{"compound": "HgCdTl4Si2S8", "space_group": "P-42m, #111", "method": "r2SCAN meta-GGA", "crystallographic density D_x [g/cm³]": 6.014, "mean NN distance [Å]": 2.476, "lattice constant a [Å]": 7.811, "c-axis lattice parameter [Å]": 6.531, "average nearest-neighbor distance at the 2-coordinate S site [Å]": 2.373}
{"compound": "CrMo2WC4", "space_group": "Cm, #8", "method": "r2SCAN meta-GGA", "crystallographic density D_x [g/cm³]": 9.953, "mean NN distance [Å]": 2.136, "lattice constant a [Å]": 5.759, "unit cell dimension b [Å]": 11.10, "c-axis lattice parameter [Å]": 5.742, "interaxial angle β in the conventional cell [°]": 120.1}
{"compound": "Sc3As2S", "space_group": "P63/mmc", "method": "r2SCAN meta-GGA", "crystallographic density D_x [g/cm³]": 4.406, "mean NN distance [Å]": 2.683, "lattice constant a [Å]": 3.813, "c-axis lattice parameter [Å]": 18.96, "average nearest-neighbor distance at the 6-coordinate S site [Å]": 2.756}
{"compound": "ReTiAs2", "space_group": "Pmc2_1, #26", "method": "DFT (PBEsol)", "crystallographic density D_x [g/cm³]": 10.07, "mean NN distance [Å]": 2.493, "lattice constant a [Å]": 3.334, "unit cell dimension b [Å]": 6.387, "c-axis lattice parameter [Å]": 5.947, "average nearest-neighbor distance at the 6-coordinate Re site [Å]": 2.560}